DFT results

- Sr2PtSn2 (space group C2/m): r2SCAN meta-GGA ωp 3.06 eV, root-mean-square Fermi velocity 4.87 ×10⁵ m/s, bulk resistivity × electron mean free path 27.8 ×10⁻¹⁶ Ω m², smallest principal plasma frequency 2.09 eV, plasma frequency along the direction where it is highest 4.07 eV, ρλ product along the best axis 16.6 ×10⁻¹⁶ Ω m²
- tetragonal Mn3Pd4Zn (space group I4/mmm): r2SCAN meta-GGA ωp 2.70 eV, root-mean-square Fermi velocity 5.51 ×10⁵ m/s, bulk resistivity × electron mean free path 38.5 ×10⁻¹⁶ Ω m², smallest principal plasma frequency 1.99 eV, plasma frequency along the direction where it is highest 3.00 eV, ρλ product along the best axis 31.7 ×10⁻¹⁶ Ω m²
- orthorhombic Pd6PtAu5 (space group Cmmm): r2SCAN meta-GGA ωp 4.70 eV, root-mean-square Fermi velocity 3.94 ×10⁵ m/s, bulk resistivity × electron mean free path 10.6 ×10⁻¹⁶ Ω m², smallest principal plasma frequency 4.20 eV, plasma frequency along the direction where it is highest 5.07 eV, ρλ product along the best axis 9.38 ×10⁻¹⁶ Ω m²
- Ce5P4S (space group Immm): r2SCAN meta-GGA ωp 2.49 eV, root-mean-square Fermi velocity 3.67 ×10⁵ m/s, bulk resistivity × electron mean free path 36.5 ×10⁻¹⁶ Ω m², smallest principal plasma frequency 2.29 eV, plasma frequency along the direction where it is highest 2.63 eV, ρλ product along the best axis 33.0 ×10⁻¹⁶ Ω m²
- cubic Y4RuGa12 (space group Im-3m): r2SCAN meta-GGA ωp 3.24 eV, root-mean-square Fermi velocity 4.25 ×10⁵ m/s, bulk resistivity × electron mean free path 22.7 ×10⁻¹⁶ Ω m²
- hexagonal Ta2V3Ge (space group P6_3/mmc): r2SCAN meta-GGA ωp 3.14 eV, root-mean-square Fermi velocity 2.25 ×10⁵ m/s, bulk resistivity × electron mean free path 12.4 ×10⁻¹⁶ Ω m², smallest principal plasma frequency 2.84 eV, plasma frequency along the direction where it is highest 3.66 eV, ρλ product along the best axis 9.39 ×10⁻¹⁶ Ω m²
- InGa2Bi2 (space group P4/mbm): r2SCAN+rVV10 ωp 6.05 eV, root-mean-square Fermi velocity 9.85 ×10⁵ m/s, bulk resistivity × electron mean free path 14.2 ×10⁻¹⁶ Ω m², smallest principal plasma frequency 5.03 eV, plasma frequency along the direction where it is highest 7.70 eV, ρλ product along the best axis 9.57 ×10⁻¹⁶ Ω m²
- tetragonal La2Cu4AuSn3 (space group P-4m2): r2SCAN meta-GGA ωp 4.17 eV, root-mean-square Fermi velocity 5.52 ×10⁵ m/s, bulk resistivity × electron mean free path 19.1 ×10⁻¹⁶ Ω m², smallest principal plasma frequency 3.22 eV, plasma frequency along the direction where it is highest 4.57 eV, ρλ product along the best axis 16.3 ×10⁻¹⁶ Ω m²
- tetragonal Ti4NbC4 (space group I4/m): r2SCAN meta-GGA ωp 3.67 eV, root-mean-square Fermi velocity 3.75 ×10⁵ m/s, bulk resistivity × electron mean free path 14.4 ×10⁻¹⁶ Ω m², smallest principal plasma frequency 3.16 eV, plasma frequency along the direction where it is highest 3.90 eV, ρλ product along the best axis 13.0 ×10⁻¹⁶ Ω m²
- Cu4Au3Zn (space group Immm): r2SCAN meta-GGA ωp 7.42 eV, root-mean-square Fermi velocity 10.7 ×10⁵ m/s, bulk resistivity × electron mean free path 9.93 ×10⁻¹⁶ Ω m², smallest principal plasma frequency 7.23 eV, plasma frequency along the direction where it is highest 7.53 eV, ρλ product along the best axis 9.91 ×10⁻¹⁶ Ω m²
- orthorhombic Ba3Bi4 (space group Cmcm): r2SCAN+rVV10 ωp 1.13 eV, root-mean-square Fermi velocity 3.15 ×10⁵ m/s, bulk resistivity × electron mean free path 129 ×10⁻¹⁶ Ω m², smallest principal plasma frequency 0.68 eV, plasma frequency along the direction where it is highest 1.33 eV, ρλ product along the best axis 97.7 ×10⁻¹⁶ Ω m²
- orthorhombic ZrPd4Pt3 (space group Immm): r2SCAN meta-GGA ωp 3.94 eV, root-mean-square Fermi velocity 3.70 ×10⁵ m/s, bulk resistivity × electron mean free path 13.8 ×10⁻¹⁶ Ω m², smallest principal plasma frequency 3.26 eV, plasma frequency along the direction where it is highest 4.35 eV, ρλ product along the best axis 10.8 ×10⁻¹⁶ Ω m²
- tetragonal NiIr3 (space group P4/mmm): r2SCAN meta-GGA ωp 7.45 eV, root-mean-square Fermi velocity 5.47 ×10⁵ m/s, bulk resistivity × electron mean free path 5.23 ×10⁻¹⁶ Ω m², smallest principal plasma frequency 6.91 eV, plasma frequency along the direction where it is highest 7.71 eV, ρλ product along the best axis 4.94 ×10⁻¹⁶ Ω m²
- Pd5In (space group Cmmm): r2SCAN meta-GGA ωp 5.14 eV, root-mean-square Fermi velocity 4.62 ×10⁵ m/s, bulk resistivity × electron mean free path 10.1 ×10⁻¹⁶ Ω m², smallest principal plasma frequency 4.58 eV, plasma frequency along the direction where it is highest 5.88 eV, ρλ product along the best axis 7.52 ×10⁻¹⁶ Ω m²
- orthorhombic Ba3Pd4As4 (space group Pmmm): r2SCAN meta-GGA ωp 3.04 eV, root-mean-square Fermi velocity 5.18 ×10⁵ m/s, bulk resistivity × electron mean free path 29.3 ×10⁻¹⁶ Ω m², smallest principal plasma frequency 2.65 eV, plasma frequency along the direction where it is highest 3.50 eV, ρλ product along the best axis 22.8 ×10⁻¹⁶ Ω m²
- orthorhombic HfPd2Pt (space group Cmcm): r2SCAN meta-GGA ωp 3.38 eV, root-mean-square Fermi velocity 5.30 ×10⁵ m/s, bulk resistivity × electron mean free path 26.1 ×10⁻¹⁶ Ω m², smallest principal plasma frequency 2.77 eV, plasma frequency along the direction where it is highest 4.09 eV, ρλ product along the best axis 15.9 ×10⁻¹⁶ Ω m²